IrCoGe$_4$ (space group P4/mmm, #123), In$_{\mathrm{Ir}}$ center, on 1 of 4 sublattice sites by r2SCAN+SOC -> N(E) within ~0.4 eV of E$_F$ 0.364 states/eV per atom
Pt17AuAg9 (space group I4mm) by DFT-LDA -> N(E) within ~0.4 eV of E$_F$ 1.011 states/eV per atom